Simulation summary

crystal	symmetry	method	average distance from the Pd site to its 8 nearest neighbors [Å]
PdAg3Sn4	P2/m	DFT-PBEsol	2.747